{"compound": "Y2Zr2N3", "space_group": "C2/m", "method": "PBEsol", "magnetic moment [μB/atom]": 0.00}
{"compound": "AuAl31O48", "space_group": "R3", "method": "PBE0", "remark": "the magnetic order is undecided", "magnetic moment [μB/atom]": 0.03}